First-principles data

In on Al's site near the interface of Al2O3 on As-terminated In0.5Ga0.5As(001), depth 5.1 Å into a-Al<sub>2</sub>O<sub>3</sub> above interface 1, the upper In<sub>0.5</sub>Ga<sub>0.5</sub>As(001) face with As termination, bonded to 5 O by TASK (remark: one site in one model; one charge is only metastable; the glass itself may hold the carrier; includes a wider rearrangement of the stack; not converged with the cell's size; the same calculation in HSE06 missed its lab check) => (0/-1) charge transition level above the VBM of In<sub>0.5</sub>Ga<sub>0.5</sub>As 1.43 eV
an As vacancy near the interface of pseudomorphic In0.5Ga0.5As on InP(001), 3.7 Å into the In0.5Ga0.5As from interface 1, at a site bonded to 2 Ga + 2 In by r²SCAN (remark: one site in one model; one charge is only metastable; the same calculation in HSE06 missed its lab check) => (+3/+1) charge transition level above the VBM of In<sub>0.5</sub>Ga<sub>0.5</sub>As -0.48 eV, (+1/0) charge transition level above the VBM of In<sub>0.5</sub>Ga<sub>0.5</sub>As 0.52 eV